First-principles data

- Co6HfScB4 (space group #47), (010) facet: RPBE ΔE_N (RPBE) -1.20 eV
- Y2Si3 (space group Cmcm), (131) surface: RPBE ΔE_N (RPBE) -0.98 eV